When the reaction AlCl3(PMe3)2* + 3 H* (on O) → Al vacancy holding 3 H + AlCl3(PMe3)2(g) at a top Al atom (originally bonded to 3 O) on bare α-Al2O3(0001) (1.37 nm² cell) is calculated with RPBE//r2SCAN+rVV10 (remark: not checked against measurements; a state may be metastable), the E_des of the etch product is 0.24 eV.
We ran ωB97M-V//r2SCAN+rVV10 on the reaction Hf(Me2amd)3* + F* → Hf vacancy + HfF(Me2amd)3(g) (Me2amd = N,N'-dimethylacetamidinate) at a top Hf atom (originally bonded to already come out onto the surface, 6.3 Å from its site, and has 6 F) on fluorinated (-111) surface of monoclinic HfO2 with 18.3 F atoms per nm² (with surface reconstruction, 1.31 nm² surface cell) (remark: not checked against measurements; the surface has many rebuilt forms, and lower ones may exist; the surface is metastable, as it has a lower form) and found that its E_des of the etch product is 4.61 eV.
When the reaction AlCl* + 2 F* → Al vacancy + AlF2Cl(g) at a top Al atom (originally bonded to 5 F) on α-AlF3(01-12), 5c site (cell area 1.92 nm²) is calculated with r2SCAN+rVV10 (remark: not checked against measurements; a state may be metastable), the E_des of the etch product is 4.91 eV.
We ran ωB97M-V//r2SCAN+rVV10 on the reaction Zr(CH3)2* + 2 F* → ZrF2(CH3)2(g) at the added Zr atom (originally bonded to 6 F) on β-ZrF4(100) plus one ZrF4 formula unit (cell area 1.54 nm²) (remark: not checked against measurements) and found that its E_des of the etch product is 2.08 eV.